Simulation summary

Task: estimate the r²SCAN+rVV10 result for Si0.31C0.6H0.09 glass (mass density 2.423 g cm⁻³) (remark: a learned potential made the glass; this method failed its lab check; its conductivities tend to be low).
Answer: Allen–Feldman thermal conductivity κAF at 300 K 1.01 W/(m·K) and α(300 K) 0.534 mm²/s

Q: What does r²SCAN+rVV10 give for amorphous Si77Y18B5 oxide (remark: a learned potential made the glass; this method failed its lab check; its conductivities tend to be low)?
A: The Allen–Feldman thermal conductivity κAF at 300 K is 0.749 W/(m·K) and the α(300 K) is 0.409 mm²/s.

Task: estimate the r²SCAN+rVV10 result for BaO-ZrO2-La2O3 glass (37.9 mol% ZrO2 and 18.3 mol% La2O3, balance BaO) (remark: a learned potential made the glass; this method failed its lab check; its conductivities tend to be low).
Answer: Allen–Feldman thermal conductivity κAF at 300 K 0.619 W/(m·K) and α(300 K) 0.314 mm²/s

Q: What does r²SCAN+rVV10 give for amorphous Ge25S75 (remark: a learned potential made the glass; this method failed its lab check; its conductivities tend to be low)?
A: The Allen–Feldman thermal conductivity κAF at 300 K is 0.178 W/(m·K) and the α(300 K) is 0.139 mm²/s.

Q: What does r²SCAN+rVV10 give for Si0.58H0.42 glass (mass density 1.776 g cm⁻³) (remark: a learned potential made the glass; this method failed its lab check; its conductivities tend to be low)?
A: The Allen–Feldman thermal conductivity κAF at 300 K is 0.435 W/(m·K) and the α(300 K) is 0.266 mm²/s.

Task: estimate the r²SCAN+rVV10 result for Al2O3-doped Ta2O5 glass (23 mol% Al2O3) (remark: a learned potential made the glass; this method failed its lab check; its conductivities tend to be low).
Answer: Allen–Feldman thermal conductivity κAF at 300 K 0.657 W/(m·K) and α(300 K) 0.303 mm²/s

Task: estimate the r²SCAN+rVV10 result for C–H glass (60 at.% C and 40 at.% H, mass density 1.812 g cm⁻³) (remark: a learned potential made the glass; this method failed its lab check; its conductivities tend to be low).
Answer: Allen–Feldman thermal conductivity κAF at 300 K 1.00 W/(m·K) and α(300 K) 0.557 mm²/s

Task: estimate the r²SCAN+rVV10 result for Ge46Se27Si17Te10 glass (remark: a learned potential made the glass; this method failed its lab check; its conductivities tend to be low).
Answer: Allen–Feldman thermal conductivity κAF at 300 K 0.210 W/(m·K) and α(300 K) 0.145 mm²/s

Q: What does r²SCAN+rVV10 give for Se49S32Ge19 glass (remark: a learned potential made the glass; this method failed its lab check; its conductivities tend to be low)?
A: The Allen–Feldman thermal conductivity κAF at 300 K is 0.127 W/(m·K) and the α(300 K) is 0.0985 mm²/s.

Q: What does r²SCAN+rVV10 give for As47Te44Ge9 glass (remark: a learned potential made the glass; this method failed its lab check; its conductivities tend to be low)?
A: The Allen–Feldman thermal conductivity κAF at 300 K is 0.135 W/(m·K) and the α(300 K) is 0.105 mm²/s.

Task: estimate the r²SCAN+rVV10 result for Te40Sb38As22 glass (remark: a learned potential made the glass; this method failed its lab check; its conductivities tend to be low).
Answer: Allen–Feldman thermal conductivity κAF at 300 K 0.158 W/(m·K) and α(300 K) 0.128 mm²/s

Task: estimate the r²SCAN+rVV10 result for HfO2-TiO2-ZrO2 glass (26 mol% TiO2 and 22 mol% ZrO2, balance HfO2) (remark: a learned potential made the glass; this method failed its lab check; its conductivities tend to be low).
Answer: Allen–Feldman thermal conductivity κAF at 300 K 0.900 W/(m·K) and α(300 K) 0.350 mm²/s

Task: estimate the r²SCAN+rVV10 result for As49Te30Se21 glass (remark: a learned potential made the glass; this method failed its lab check; its conductivities tend to be low).
Answer: Allen–Feldman thermal conductivity κAF at 300 K 0.130 W/(m·K) and α(300 K) 0.100 mm²/s

Task: estimate the r²SCAN+rVV10 result for amorphous In82W18 oxide (remark: a learned potential made the glass; this method failed its lab check; its conductivities tend to be low).
Answer: Allen–Feldman thermal conductivity κAF at 300 K 0.727 W/(m·K) and α(300 K) 0.299 mm²/s

Q: What does r²SCAN+rVV10 give for SrO-doped SiO2 glass (23 mol% SrO) (remark: a learned potential made the glass; the cells have voids; this method failed its lab check; its conductivities tend to be low)?
A: The Allen–Feldman thermal conductivity κAF at 300 K is 0.723 W/(m·K) and the α(300 K) is 0.406 mm²/s.

Q: What does r²SCAN+rVV10 give for amorphous C53B28Si19 at 2.455 g/cm³ (remark: a learned potential made the glass; this method failed its lab check; its conductivities tend to be low)?
A: The Allen–Feldman thermal conductivity κAF at 300 K is 1.35 W/(m·K) and the α(300 K) is 0.642 mm²/s.

Q: What does r²SCAN+rVV10 give for ZnO-In2O3-ZrO2 glass (27.2 mol% ZrO2 and 18.3 mol% In2O3, balance ZnO) (remark: a learned potential made the glass; this method failed its lab check; its conductivities tend to be low)?
A: The Allen–Feldman thermal conductivity κAF at 300 K is 0.871 W/(m·K) and the α(300 K) is 0.331 mm²/s.

Task: estimate the r²SCAN+rVV10 result for SnO2-ZnO-Al2O3-Ga2O3 glass (32 mol% ZnO, 14.8 mol% Al2O3 and 3.6 mol% Ga2O3, balance SnO2) (remark: a learned potential made the glass; this method failed its lab check; its conductivities tend to be low).
Answer: Allen–Feldman thermal conductivity κAF at 300 K 0.809 W/(m·K) and α(300 K) 0.320 mm²/s

Task: estimate the r²SCAN+rVV10 result for amorphous Ta44Si31Hf25 oxide (remark: a learned potential made the glass; this method failed its lab check; its conductivities tend to be low).
Answer: Allen–Feldman thermal conductivity κAF at 300 K 0.620 W/(m·K) and α(300 K) 0.298 mm²/s

Q: What does r²SCAN+rVV10 give for Se71Ge20S9 glass (remark: a learned potential made the glass; this method failed its lab check; its conductivities tend to be low)?
A: The Allen–Feldman thermal conductivity κAF at 300 K is 0.132 W/(m·K) and the α(300 K) is 0.104 mm²/s.

Task: estimate the r²SCAN+rVV10 result for Al2O3-B2O3 glass (40 mol% B2O3, balance Al2O3) (remark: a learned potential made the glass; this method failed its lab check; its conductivities tend to be low).
Answer: Allen–Feldman thermal conductivity κAF at 300 K 1.04 W/(m·K) and α(300 K) 0.475 mm²/s

Q: What does r²SCAN+rVV10 give for HfO2-ZrO2-La2O3 glass (40.8 mol% ZrO2 and 4.7 mol% La2O3, balance HfO2) (remark: a learned potential made the glass; this method failed its lab check; its conductivities tend to be low)?
A: The Allen–Feldman thermal conductivity κAF at 300 K is 0.854 W/(m·K) and the α(300 K) is 0.343 mm²/s.

Task: estimate the r²SCAN+rVV10 result for Si0.67La0.28Al0.05O1.36N0.32 glass (remark: a learned potential made the glass; this method failed its lab check; its conductivities tend to be low).
Answer: Allen–Feldman thermal conductivity κAF at 300 K 0.693 W/(m·K) and α(300 K) 0.362 mm²/s

Task: estimate the r²SCAN+rVV10 result for Se68Ge17Te15 glass (remark: a learned potential made the glass; this method failed its lab check; its conductivities tend to be low).
Answer: Allen–Feldman thermal conductivity κAF at 300 K 0.126 W/(m·K) and α(300 K) 0.100 mm²/s

Q: What does r²SCAN+rVV10 give for Al0.5Si0.5O0.97N0.52 glass (remark: a learned potential made the glass; this method failed its lab check; its conductivities tend to be low)?
A: The Allen–Feldman thermal conductivity κAF at 300 K is 1.26 W/(m·K) and the α(300 K) is 0.583 mm²/s.

Q: What does r²SCAN+rVV10 give for B–H glass (80 at.% B and 20 at.% H, mass density 1.748 g cm⁻³) (remark: a learned potential made the glass; the alloy has partly unmixed; this method failed its lab check; its conductivities tend to be low)?
A: The Allen–Feldman thermal conductivity κAF at 300 K is 0.845 W/(m·K) and the α(300 K) is 0.384 mm²/s.

Task: estimate the r²SCAN+rVV10 result for Si0.3636N0.1818O0.4545 glass (remark: a learned potential made the glass; the cells have voids; this method failed its lab check; its conductivities tend to be low).
Answer: Allen–Feldman thermal conductivity κAF at 300 K 0.973 W/(m·K) and α(300 K) 0.550 mm²/s

Q: What does r²SCAN+rVV10 give for amorphous Hf78Ba22 oxide (remark: a learned potential made the glass; this method failed its lab check; its conductivities tend to be low)?
A: The Allen–Feldman thermal conductivity κAF at 300 K is 0.668 W/(m·K) and the α(300 K) is 0.297 mm²/s.

Q: What does r²SCAN+rVV10 give for Si0.62Al0.38O0.72N0.72 glass (remark: a learned potential made the glass; this method failed its lab check; its conductivities tend to be low)?
A: The Allen–Feldman thermal conductivity κAF at 300 K is 1.29 W/(m·K) and the α(300 K) is 0.603 mm²/s.

Q: What does r²SCAN+rVV10 give for Ta2O5-TiO2-Sc2O3 glass (40.9 mol% Ta2O5 and 5.1 mol% Sc2O3, balance TiO2) (remark: a learned potential made the glass; this method failed its lab check; its conductivities tend to be low)?
A: The Allen–Feldman thermal conductivity κAF at 300 K is 0.785 W/(m·K) and the α(300 K) is 0.335 mm²/s.

Q: What does r²SCAN+rVV10 give for Se39Ga29As21Ge11 glass (remark: a learned potential made the glass; this method failed its lab check; its conductivities tend to be low)?
A: The Allen–Feldman thermal conductivity κAF at 300 K is 0.234 W/(m·K) and the α(300 K) is 0.152 mm²/s.

Q: What does r²SCAN+rVV10 give for ZnO-WO3-In2O3 glass (21.3 mol% WO3 and 6.4 mol% In2O3, balance ZnO) (remark: a learned potential made the glass; this method failed its lab check; its conductivities tend to be low)?
A: The Allen–Feldman thermal conductivity κAF at 300 K is 0.621 W/(m·K) and the α(300 K) is 0.250 mm²/s.